Computed values

compound  space group  system  functional  E_form [eV atom⁻¹]
AlPa2GeTe2  P-4m2  -  DFT (r2SCAN)  -0.7
PbAsO3Br  R-3  -  HSE06+D3  -1.2
MnV2O7  R-3  -  r2SCAN+U  -2.1
Pr2Ir3Ge5  Ibam  NSP calculation  DFT (r2SCAN)  -0.8